{"compound": "Co7Cu", "space_group": "Fm-3m", "method": "r2SCAN+rVV10", "electron spin polarization in an energy window around EF [%]": -68.55, "max. atomic spin moment ms [μB]": 1.925}
{"compound": "monoclinic ZnHgTeSe", "space_group": "Cm, No. 8", "method": "DFT-LDA", "volume per atom [Å³/atom]": 28}
{"compound": "trigonal ZnGa₂SiO₆", "space_group": "P3̄m1, No. 164", "method": "r2SCAN+D3(BJ)-ATM", "calculated Eg [eV]": 1.3}
{"compound": "tetragonal ZrZn₂Ge", "space_group": "P4/mmm, No. 123", "method": "r2SCAN+SOC", "D(E) averaged from about 0.2 eV below to about 0.2 eV above EF [states/eV per atom]": 0.287, "Fermi velocity averaged over the Fermi surface [10⁵ m/s]": 7.881}
{"compound": "TiNiCoAl", "space_group": "F-43m", "method": "GGA-PBEsol", "volume per atom [Å³/atom]": 12}
{"compound": "rhombohedral TaV₂C₂", "space_group": "R3̄m, No. 166", "method": "GGA-PBEsol", "formation energy [eV per atom]": -0.6}
{"compound": "L12 TiAl₃", "method": "GGA-PBEsol", "volume per atom [Å³/atom]": 15}
{"compound": "monoclinic Ag₃HfF₇", "space_group": "Cm, No. 8", "method": "GGA-PBEsol", "calculated Eg [eV]": 1.5}
{"compound": "monoclinic Li₂Al₂Se₃Te", "space_group": "C2, No. 5", "method": "r²SCAN", "ρ_calc [g/cm3]": 3.616, "mean NN distance [Å]": 2.466, "unit-cell edge length a [Å]": 12.42, "cell parameter along the b axis [Å]": 5.949, "unit cell dimension c [Å]": 6.068, "lattice angle β of the conventional cell [°]": 117.7}
{"compound": "rhombohedral SiGe₇", "space_group": "R3, No. 146", "method": "HSE", "D(E) averaged from about 0.2 eV below to about 0.2 eV above EF [states/eV per atom]": 0.060}
{"compound": "VClBr3", "space_group": "Pmn21", "system": "at 2 GPa", "method": "r2SCAN+D3(BJ)", "remark": "without LO-TO splitting", "top zone-centre optical mode [cm⁻¹]": 475}
{"compound": "tetragonal AgZn₂InS₄", "space_group": "I4̄2m, No. 121", "method": "GGA-PBEsol", "electron effective mass [m0]": 0.13}